orthorhombic ZnGeN2, -0.5% equibiaxial strain in (001) | GGA-PBE | longest N–neighbour distance in the first coordination sphere 2.058 Å | strain perpendicular to the (001) plane 0.242 %
WMo2N3 (Cmc2_1, #36), at 2.5 gigapascals | r²SCAN | longest N–neighbour distance in the first coordination sphere 2.193 Å | change in cell volume -0.670 %
In3GaN4 (Pm), +1% biaxial strain in the (010) plane | GGA-PBEsol | longest N–neighbour distance in the first coordination sphere 2.196 Å | strain perpendicular to the (010) plane -0.814 %
InGa5N6 (Cm), +2% biaxial strain in the (001) plane | GGA-PBE | longest N–neighbour distance in the first coordination sphere 2.166 Å | strain perpendicular to the (001) plane -1.472 %
AlB2N3 (C2/m, #12), at 1 gigapascals | r2SCAN+rVV10 | longest N–neighbour distance in the first coordination sphere 1.508 Å | change in cell volume -2.579 %
Au4N3Br2Cl (C2, #5), uniaxially strained by +1.5% along [100] | r²SCAN | longest N–neighbour distance in the first coordination sphere 2.077 Å | mean transverse normal strain -0.478 %
Nb3MoN4 (Pmm2, #25), uniaxially strained by +4.5% along [010] | r²SCAN | longest N–neighbour distance in the first coordination sphere 2.269 Å | mean transverse normal strain -0.844 %
ordered Sc0.5In0.5N (Pm, #6), uniaxially strained by -1.5% along [100] | GGA-PBEsol | longest N–neighbour distance in the first coordination sphere 2.345 Å | mean transverse normal strain 0.371 %
Ga2Al3NP4 (Cm), -1% biaxial strain in the (100) plane | GGA-PBEsol | longest N–neighbour distance in the first coordination sphere 2.043 Å | strain perpendicular to the (100) plane 0.720 %
V6CN5 (P2/m), +1% biaxial strain in the (001) plane | r²SCAN | longest N–neighbour distance in the first coordination sphere 2.128 Å | strain perpendicular to the (001) plane -0.776 %
Li3FeN2 (Ibam, #72), at 12 gigapascals | GGA-PBEsol | longest N–neighbour distance in the first coordination sphere 2.037 Å | change in cell volume -8.526 %
Zn2NBr (Pnma), -2.4% biaxial strain in the (100) plane | GGA-PBE | longest N–neighbour distance in the first coordination sphere 1.951 Å | strain perpendicular to the (100) plane 1.956 %
Cr2ZrTiN4 (Pmm2, #25), uniaxially strained by +1.5% along [010] | GGA-PBEsol | longest N–neighbour distance in the first coordination sphere 2.201 Å | mean transverse normal strain -0.231 %
InGaAlN3 (Imm2, #44), +1.2% equibiaxial strain in (001) | GGA-PBEsol | longest N–neighbour distance in the first coordination sphere 2.140 Å | strain perpendicular to the (001) plane -1.469 %
InGa3N4 (Amm2), -1.5% biaxial strain in the (010) plane | GGA-PBE | longest N–neighbour distance in the first coordination sphere 2.129 Å | strain perpendicular to the (010) plane 0.946 %
ordered Hf0.75Zr0.25N (C2/m, #12), -3% equibiaxial strain in (010) | GGA-PBE | longest N–neighbour distance in the first coordination sphere 2.300 Å | strain perpendicular to the (010) plane 2.364 %